Formula, System, Method, Remark, Binding energy per atom relative to isolated adatoms (positive = bound) [eV], E_b = (E_slab + n E_atom − E_cluster/slab)/n [eV], Energy cost of dividing into two surface-bound clusters with 2 and 2 atoms [eV]
In_4 on single-layer MoSe2, "lowest form found, unreacted with the surface", HSE06+D3(BJ)//r2SCAN+rVV10, the same calculation in r2SCAN+rVV10 missed its lab check, 0.34, 1.86, 1.24